Simulation summary

A neutral Au antisite on the Pd site (AuPd) (next to 2 Au and 10 Pd) in intermetallic Pd7Au2 (space group P-31m) (27-atom cell) was studied in DFT (PBEsol), where its density of states within about 0.4 eV of the Fermi level equals 1.355 states/eV per atom.

intermetallic Cu3In (space group P6_3/mmc) was studied in DFT (PBEsol), where its density of states within about 0.4 eV of the Fermi level equals 0.317 states/eV per atom.